First-principles data

Al8Ag (I4/mmm), (001) surface, 8.0 Å film
functional: TM
density of states N(E) averaged over approximately EF ± 0.2 eV: 0.466 states/eV per atom

Au6In3Sb2 (P21/c), (001) surface, 4.9 Å film
functional: HSE06
remark: doubtful: the cells may differ in a second way, such as a distortion that only some of them made, so their differences needn't come from the stated change
density of states N(E) averaged over approximately EF ± 0.2 eV: 0.192 states/eV per atom

V3Ti (P4/nmm), (100) surface, 6.0 Å film
functional: r²SCAN
density of states N(E) averaged over approximately EF ± 0.2 eV: 1.438 states/eV per atom

Pd4Pt3Hf (Immm), (010) surface, 4.0 Å film
functional: rev-vdW-DF2
remark: doubtful
density of states N(E) averaged over approximately EF ± 0.2 eV: 1.058 states/eV per atom